Calculated properties

Compound  Symmetry  Method  Result  expt.
wollastonite (CaSiO₃)  P-1, #2  r²SCAN  net magnetic moment 0.0 μB/atom  -
NiMnF8  P-421m  r2SCAN+rVV10  largest atomic moment 2.27 μB; magnetisation 0.00 T; lead of parallel spins over the best other order -3 meV per magnetic atom  -
In₂SiTe  I-42d, #122  HSE06+D3  formation energy -0.1 eV/atom  -
BeAg₂SiSe₂S₂  Pc, #7  r2SCAN+rVV10  formation energy -0.6 eV/atom  -
Pt₇Ge  Fm-3m, #225  r2SCAN, harmonic  lowest optical phonon at Γ (negative if imaginary) by r2SCAN -26 cm⁻¹; highest phonon at Γ without the LO shift by r2SCAN 199 cm⁻¹; lowest phonon among the waves that double the cell (negative if imaginary) by r2SCAN 11 cm⁻¹; most imaginary phonon (negative, or 0 if there is none) by r2SCAN -26 cm⁻¹; top of the phonon spectrum by r2SCAN 199 cm⁻¹  -
Ti₆Zr₂N₈Te  Cmmm, #65  r²SCAN  net magnetic moment 0.0 μB/atom  -
WY₂O₆  P2₁2₁2₁, #19  r2SCAN+rVV10  formation energy -3.4 eV/atom  WY2O6 (P2/c): formation enthalpy = -2929 kJ/mol, or -3.373 eV/atom
Al₃NiZr₂  R-3m, #166  r²SCAN  shear modulus 95 GPa; Young's modulus 230 GPa  -